CrNbO4(001) in C2/m | r2SCAN+U | surface energy γ: 1.00 J m⁻²
Sc4Ir7Ge6(211) in Im-3m | r2SCAN | surface energy γ: 1.88 J m⁻²
AuAlS2 in I-42d, (213) surface | r2SCAN (remark: perhaps lowered by a distortion) | surface energy γ: 0.27 J m⁻²
Sr4As2O(103) in I4/mmm | r2SCAN+rVV10 | surface energy γ: 0.86 J m⁻²
BaAs2O6(11-24) in P6_3/mcm | r2SCAN | surface energy γ: 0.66 J m⁻²
braggite PdPt3S4(121) | r2SCAN | surface energy γ: 0.99 J m⁻²
Sm2Au9Al3 in C2/c, (201) surface | r2SCAN | surface energy γ: 1.15 J m⁻²
MgNiO3(10-17) in R-3, no spin | r2SCAN+rVV10 | surface energy γ: 1.95 J m⁻²
WC-type CrC(11-21) in P-6m2, no spin | r2SCAN | surface energy γ: 3.35 J m⁻²
IrBO3 in P6322, (0001) surface | r2SCAN | surface energy γ: 1.34 J m⁻²
Li3La3Bi4(211) in I-43d | r2SCAN (remark: may be polar) | surface energy γ: 0.60 J m⁻²
AgGaAl2(10-17) in R-3m | r2SCAN+rVV10 | surface energy γ: 0.92 J m⁻²
LiInSi(0001) in P6_3mc | r2SCAN+rVV10 (remark: may be polar) | surface energy γ: 0.93 J m⁻²
CaSe2 in Pa-3, (210) surface | r2SCAN | surface energy γ: 0.51 J m⁻²
TlI3(01-11) in P-3c1 | r2SCAN+rVV10 (remark: perhaps lowered by a distortion) | surface energy γ: 0.23 J m⁻²
TiV3O in P4/mmm, (102) surface | PBEsol (remark: perhaps lowered by a distortion) | surface energy γ: 2.91 J m⁻²